r2SCAN+rVV10 gives Hf₂Ge₂Te₅Se (P3m1, no. 156) a density ρ of 6.95 g/cm³, an energy relative to competing phases of 8 meV per atom, an E_coh per atom of 4.36 eV atom⁻¹ and a density of states at the Fermi level of 0.16 per eV per atom.

r2SCAN predicts that Ba₆InN₂ (P6̄m2, no. 187) has an average volume per atom of 40.8 Å³ per atom.

In the lab, KIO3 (P1) shows an optical gap of 4.02 eV (single crystal, 298 K, optical absorption edge). HSE06 gives KIO3 (P-421c) a calculated E_gap of 4.12 eV.

r2SCAN+rVV10 gives RbAuS2 (P4/mbm) (remark: without LO-TO splitting) a maximum zone-center phonon frequency (no LO-TO splitting) of 333 cm⁻¹.